First-principles data

With SevenNet-0 (machine-learned potential), we obtain for NaCl-type KI a bulk modulus of 11 GPa. Experiment gives it a bulk modulus of 12 GPa (298 K).
Calculations on rhombohedral MnBiO3 in R3m with rev-vdW-DF2 yield an enthalpy of formation of -1.6 eV atom⁻¹.